First-principles data

r²SCAN gives C6H6CdINO3 (P-1, No. 2) a r2SCAN E_g w/o SOC of 3.46 eV.